Calculated properties

Task: estimate the r²SCAN result for tetragonal Zr<sub>3</sub>S (space group I-4).
Answer: Zr 4d contribution to N(E<sub>F</sub>) in states per eV per Zr atom 0.80 and S 3p contribution to N(E<sub>F</sub>) in states per eV per S atom 0.078

Task: estimate the r²SCAN result for Mg3RuPt12 (space group P4/mmm).
Answer: formation energy from the elements -0.47 eV/atom

Task: estimate the r2SCAN+U result for tetragonal BaFe<sub>2</sub>CmO<sub>5</sub> (space group P4/mmm).
Answer: effective mass of electrons 6.80 m_e

Q: What does r2SCAN+rVV10 give for orthorhombic Rb<sub>2</sub>SrCl<sub>4</sub> (space group Pbam)?
A: The ΔE<sub>hull</sub> is 19 meV per atom, the atomization energy per atom is 3.82 eV/atom and the D<sub>calc</sub> is 2.85 g/cm3.

Task: estimate the r²SCAN result for monoclinic HfVO<sub>4</sub>F (space group C2/m).
Answer: V<sub>zz</sub> at the Hf nucleus 21.7 ×10²¹ V/m², (V<sub>xx</sub> − V<sub>yy</sub>)/V<sub>zz</sub> at the Hf site 0.33, Hf NQCC (absolute value) 1767 MHz, frequency of the uppermost Hf NQR line 375 MHz, V<sub>zz</sub> at the V nucleus 5.52 ×10²¹ V/m² and (V<sub>xx</sub> − V<sub>yy</sub>)/V<sub>zz</sub> at the V site 0.76

Task: estimate the r²SCAN result for tetragonal ThRu<sub>2</sub>GeSi (space group I4mm).
Answer: bare intraband plasma frequency ħω_p 4.39 eV, lowest unscreened intraband plasma energy over electric-field directions 3.45 eV, lowest plasmon frequency 16.53 eV, solar absorptance α<sub>s</sub> (opaque) 51 %, T<sub>lum</sub> (film thickness 10 nm) 27 % and width of the hyperbolic frequency range 0.00 eV

Q: What does r2SCAN+rVV10 give for tetragonal Ce(IO<sub>3</sub>)<sub>4</sub> (space group P4<sub>2</sub>/n)?
A: The per-atom electron population of the occupied Ce(5d) states is 1.3, the normalized first moment of the occupied Ce 5d projected density of states about the VBM is -3.55 eV, the per-atom electron population of the occupied Ce(4f) states is 0.8, the normalized first moment of the occupied Ce 4f projected density of states about the VBM is -1.30 eV, the per-atom electron population of the occupied I(5p) states is 2.2 and the normalized first moment of the occupied I 5p projected density of states about the VBM is -4.80 eV.

Q: What does r²SCAN give for AcF$_8$Li$_2$Pu (space group I$\bar{4}$, #82)?
A: The separation of the two highest valence bands in the VBM spin channel is 0.32 eV.

Task: estimate the r²SCAN result for tetragonal BaLa<sub>2</sub>ZnS<sub>5</sub> (space group I4/mcm).
Answer: energy separation between the two highest valence bands 0.00 eV

Q: What does r2SCAN+rVV10 give for monoclinic CsCeVS<sub>4</sub> (space group P2<sub>1</sub>/m)?
A: The total magnetic moment per atom is 0.29 μB/atom.

Task: estimate the GW (G0W0@r2SCAN) result for Ag2CdSiTe3Se (space group Cm).
Answer: calculated band gap 1.25 eV

Q: What does r2SCAN+U give for Sr2CrWO6 (space group I4/mmm)?
A: The maximum local spin magnetic moment μ<sub>spin</sub> within a sphere is 2.32 Bohr magnetons.

Q: What does r2SCAN+U give for orthorhombic CaMn<sub>2</sub>O(PO<sub>4</sub>)<sub>2</sub> (space group Pnma)?
A: The electron effective mass along b is 0.70 m_e and the effective mass of electrons along the crystallographic c axis is 2.1 m_e.

Q: What does r2SCAN+U give for KWF6 (space group P-1)?
A: The W magnetic moment is 0.44 Bohr magnetons.

Q: What does r²SCAN give for orthorhombic Sc<sub>6</sub>Ni<sub>5</sub>Rh (space group Cmmm)?
A: The cell volume per atom is 15.8 Å3/atom.

Q: What does r²SCAN give for rhombohedral NiIr<sub>2</sub>Pd (space group R-3m)?
A: The average interband ε₂ between 800 and 2500 nm is 85.

Q: What does r²SCAN give for hexagonal Mn<sub>3</sub>Ir (space group P6<sub>3</sub>/mmc)?
A: The CIE L* is 79, the colour parameter a* is 0.00, the b* value is 0.00 and the C*<sub>ab</sub> is 0.00.

Task: estimate the r²SCAN result for rhombohedral AuIrS<sub>2</sub> (space group R-3m).
Answer: formation energy from the elements -0.44 eV/atom

Q: What does r²SCAN give for SrLa8Co4 (space group I4/m)?
A: The Im ε<sub>inter</sub> at ħω = 3 eV is 13 and the Im ε<sub>inter</sub> at ħω = 5 eV is 3.7.

Task: estimate the r2SCAN shifted to the HSE06 gap result for tetragonal Gd<sub>2</sub>GeWO<sub>8</sub> (space group I-4).
Answer: refractive index n (λ → ∞) 2.05, ε<sub>inf</sub> 4.19, RI at 589 nm 2.09, optical anisotropy Δn in the long-wavelength limit 0.068, Δn(589 nm) 0.076 and Abbe number V<sub>d</sub> 36

Task: estimate the r²SCAN result for triclinic NiRh<sub>4</sub>Ir<sub>7</sub> (space group P-1).
Answer: formation energy from the elements 0.02 eV/atom

Task: estimate the r2SCAN+rVV10 result for monoclinic Sr<sub>3</sub>SbP (space group P2<sub>1</sub>/c).
Answer: ΔE<sub>hull</sub> 43 meV per atom, atomization energy per atom 3.67 eV/atom, D<sub>calc</sub> 4.06 g/cm3 and formation enthalpy with spin-orbit coupling -1.234 eV/atom

Task: estimate the r²SCAN result for orthorhombic HfNbB<sub>2</sub> (space group Amm2).
Answer: V<sub>zz</sub> at the Hf nucleus -6.17 ×10²¹ V/m², (V<sub>xx</sub> − V<sub>yy</sub>)/V<sub>zz</sub> at the Hf site 0.64, Hf NQCC (absolute value) 503 MHz, frequency of the uppermost Hf NQR line 103 MHz, V<sub>zz</sub> at the Nb nucleus -5.10 ×10²¹ V/m² and (V<sub>xx</sub> − V<sub>yy</sub>)/V<sub>zz</sub> at the Nb site 0.18

Q: What does r²SCAN give for MgIrSn3 (space group C2/m)?
A: The bare intraband plasma frequency ħω_p is 3.31 eV, the lowest unscreened intraband plasma energy over electric-field directions is 3.00 eV, the lowest plasmon frequency is 14.15 eV, the solar absorptance α<sub>s</sub> (opaque) is 42 %, the T<sub>lum</sub> (film thickness 10 nm) is 21 % and the width of the hyperbolic frequency range is 0.00 eV.